First-principles data

Formula, Case, Method, Remark, Result
"Ru(0001), with a quarter layer of O in hcp hollows (2×2)", "surface Ru atom (bonded to H and 9 Ru, and to B of the adsorbate; 1.2 Å below the adsorbate-free surface's top heavy atom; one of 2 alike) beside reacted BH3 (split into BH2 (on O and Ru) and H (on Ru)), coverage 0.99 per nm²", r²SCAN+rVV10, other products may be lower, interatomic distance between bonded Ru and H atoms 1.75 Å; minimum Ru–Ru bond length 2.59 Å; max. Ru-Ru bond distance 2.73 Å; surface–adsorbate Ru–B bond length 2.24 Å
clean RuAl(110) slab, "surface Ru atom (bonded to H, 6 Al and 4 Ru, and to Si of the adsorbate; 0.1 Å above the adsorbate-free surface's top heavy atom) beside reacted SiH2I2 (split into SiH (on Ru), H (on Ru), I (on Ru) and I (on Al and Ru)), coverage 1.00 per nm²", r²SCAN+rVV10, other products may be lower, interatomic distance between bonded Ru and H atoms 1.75 Å; Ru-Al bond length (min) 2.57 Å; d_max(Ru–Al) 2.64 Å; minimum Ru–Ru bond length 2.96 Å; max. Ru-Ru bond distance 3.05 Å; surface–adsorbate Ru–Si bond length 2.23 Å